Calculated properties

Crystal	Space group	System	Theory	ΔE_sub [eV]
PtSr₂NSb	P4/mmm	tin atom occupying an antimony lattice site, substitution level 1/6	r2SCAN+SOC	1.1
AgCuCdGeSe4	I-4	Tl substituting for Cd, 1 in 4	PET-MAD-S 1.6 (machine-learned potential)	1.1